Computed values

Calculations on Mg$_{2}$Cd$_{2}$ZnHgTe$_{6}$ (space group No. 1) with r2SCAN meta-GGA yield a density of 5.375 g cm⁻³, an average nearest-neighbor distance of 2.750 Å, a unit-cell parameter a of 9.134 Å, a length of lattice vector b of 9.145 Å and a c of 10.18 Å.

Calculations on CaGd$_{2}$OS$_{3}$ (space group No. 62) with PBE+U yield a unit-cell parameter a of 12.87 Å, a length of lattice vector b of 3.860 Å and a c of 12.09 Å.

With PET-OMat-S (machine-learned potential), we obtain for CoRuGeSi (space group No. 99) a V/N of 13 A^3/atom.

With DFT (PBEsol), we obtain for MgZn$_{2}$Se$_{3}$ (space group No. 156) (remark: without LO-TO splitting) a highest-frequency Γ mode without LO–TO splitting of 327 cm⁻¹.

Calculations on WMoS2Se2 (space group P-6m2) with r2SCAN+D3(BJ) yield a directionally averaged hole effective mass (harmonic mean) of 0.771 m₀, a polycrystalline shear modulus in the Voigt-Reuss-Hill approximation of 40.88 GPa, an E$_{Hill}$ of 98.93 GPa, an elastic stiffness c11 of 220.3 GPa and an elastic stiffness c12 of 50.40 GPa.

With DFT (PBE), we obtain for CoWP (space group Pnma) (+2.4% biaxial strain in the (001) plane, other dimensions held) an average nearest-neighbor distance of 2.277 Å, a shortest bond length from Co to its first coordination sphere of 2.222 Å and a distance from Co to its farthest first-shell neighbor of 2.380 Å.

With DFT (PBE), we obtain for NiAs-type MnSe (space group No. 194) a density of 5.799 g cm⁻³, an average nearest-neighbor distance of 2.676 Å, a unit-cell parameter a of 3.786 Å, a c of 6.178 Å and an average nearest-neighbor distance at the 6-coordinate Se site of 2.676 Å. Experimentally, it has a = 3.87, c = 6.3 Å (NiAs type, powder, 4.2 K, neutron diffraction). Experimentally, MnSe (Fm-3m) has a density of 5.45 g/cm³.

With PBE0@PBE, we obtain for CaMgTe$_{2}$ (space group No. 156) ((0001) in-plane biaxial strain of +3.6%, no out-of-plane cell relaxation) a computed E$_{g}$ of 3.5 eV.

Calculations on NaAuRe2O8 (space group I-4) (at 3 GPa) with BLYP yield an effective mass of electrons of 0.77 m₀.

With rev-vdW-DF2, we obtain for WMoTe$_{4}$ (space group No. 187) (under biaxial strain of -1.5% in the (0001) plane) a V/N of 25 A^3/atom.

Calculations on Tl$_{2}$SrPbI$_{6}$ (space group No. 12) (under biaxial strain of -4.5% in the (001) plane) with r2SCAN meta-GGA yield an effective mass of electrons of 0.35 m₀.

Calculations on Fe2PtNi5 (space group P4/mmm) (+1% uniaxial strain along [001]) with DFT (PBEsol) yield a density of states within about 0.2 eV of the Fermi energy of 0.808 states/eV per atom, a spin polarization P close to the Fermi level of -59.67 %, a largest atomic spin magnetic moment of 2.914 Bohr magnetons, an E(ε) − E(0) of 0.656 meV per atom and a uniaxial stress σ (positive in tension) of 1.866 GPa.

With DFT-LDA, we obtain for ZrMoTe$_{4}$ (space group No. 187) (under biaxial strain of +4.5% in the (0001) plane) a V/N of 28 A^3/atom.

With PET-MAD-S 1.6 (machine-learned potential), we obtain for HfTiC$_{2}$ (space group No. 65) a lowest zone-centre optic mode frequency (negative when imaginary) of -302.1 cm⁻¹.

With DFT (PBEsol), we obtain for Ba$_{2}$FeTaO$_{6}$ (space group No. 123) (remark: not the ground state) a unit-cell parameter a of 3.982 Å, a c of 8.282 Å, a density of 7.681 g cm⁻³ and an average nearest-neighbor distance of 2.133 Å.

Calculations on MgGeN$_{2}$ (space group No. 156) (under biaxial strain of +2% in the (0001) plane) with DFT (PBEsol) (remark: without LO-TO splitting) yield a highest-frequency Γ mode without LO–TO splitting of 795 cm⁻¹.